Calculated properties

Calculations on Rb2PdF6 (space group Fm-3m) (ε_biax = -3% in the (001) plane, all other strains zero) with GGA-PBEsol yield a min. optical phonon freq. at Γ (imag. as negative) of 72.61 cm^-1, an average electronic part of the relative permittivity of 2.436, a direction-averaged n(0) of 1.561 and a n_e − n_o of 0.000.